{"compound": "pristine monoclinic HfO₂(1̄11)", "system": "surface Hf atom (bonded to 5 O, and to F of the adsorbate; 1.2 Å below the adsorbate-free surface's top heavy atom) beside reacted WF6 (split into F5W (on Hf and O) and F (on Hf)), coverage = 0.76/nm2", "method": "r2SCAN ΔSCF on r2SCAN+rVV10 geometries", "remark": "its lab check passed, but had no case like this; other products may be lower; less sure for a transition metal in a compound", "EB(Hf 4f7/2) − EB(substrate Hf 4f7/2) [eV]": 0.42, "Hf 4f7/2 initial-state shift vs. the substrate line [eV]": 0.29, "relaxation contribution to the Hf 4f7/2 chemical shift with respect to the substrate peak [eV]": 0.13}